Computed values

formula	space group	system	method	remark	result
Nb3V3Al2	I4mm	-	LDA	-	density of states within about 0.4 eV of the Fermi energy 0.785 states/eV per atom; mixing enthalpy with respect to P4/mmm V₃Al and P4/mmm Nb₃Al 58.21 meV per atom
Pt₃Se₈	R-3	-	LAK	-	density of states within about 0.4 eV of the Fermi energy 0.446 states/eV per atom
Hf3P4	I-43d	-	LAK	-	density of states within about 0.4 eV of the Fermi energy 0.132 states/eV per atom
ordered Zr₀.₅Ti₀.₅Ta₂Mo₃	C2/m	at a pressure of 7.5 GPa	PBEsol	-	density of states within about 0.4 eV of the Fermi energy 0.938 states/eV per atom
YSc2InN	P4/mmm	-	r2SCAN+D3(BJ)-ATM	-	density of states within about 0.4 eV of the Fermi energy 0.468 states/eV per atom
ZrCo₂Sn	I4/mmm	-	vdW-DF-cx	-	density of states within about 0.4 eV of the Fermi energy 0.488 states/eV per atom; degree of spin polarisation around EF 2.52 %; highest spin magnetic moment among all atomic sites 1.074 Bohr magnetons
NiPdAu₂Sn₈	I4/mmm	-	r2SCAN	-	density of states within about 0.4 eV of the Fermi energy 0.412 states/eV per atom
Sr₂CaAu₃Si₆	C2/m	at the lattice parameters of Sr₂CaPd₃Si₆	r2SCAN	doubtful: it relaxed to a cell whose proportions differ from the given one's by over 8%	density of states within about 0.4 eV of the Fermi energy 0.280 states/eV per atom